Computed values

cubic osmium monosilicide (#221) (0.2 at.% Si-rich) was studied in r2SCAN + dilute-defect thermodynamics (remark: this method missed its lab check on diffusion in compounds; uses lower magnetic states in which it wasn't relaxed), where its effective activation energy at 300 °C of diffusion by the Os vacancy, formation plus migration equals 4.76 eV, its effective activation energy at 300 °C of diffusion by the Si vacancy, formation plus migration equals 3.81 eV, its effective activation energy at 300 °C of diffusion by the Os antisite-vacancy pair, formation plus migration equals 9.58 eV, its effective activation energy at 300 °C of diffusion by the Si antisite-vacancy pair, formation plus migration equals 3.85 eV and its effective activation energy at 300 °C of diffusion by the Si interstitial, formation plus migration equals 5.94 eV. tetragonal Os2Al3 (#139) (0.2 at.% Al-rich) was studied in r2SCAN + dilute-defect thermodynamics (remark: this method missed its lab check on diffusion in compounds; a lower path may exist; uses lower magnetic states in which it wasn't relaxed), where its effective activation energy at 300 °C of diffusion by the Os vacancy, formation plus migration (in the basal plane) equals 3.59 eV, its effective activation energy at 300 °C of diffusion by the divacancy, formation plus migration (in the basal plane) equals 4.85 eV and its effective activation energy at 300 °C of diffusion by the Os interstitial, formation plus migration (in the basal plane) equals 8.17 eV.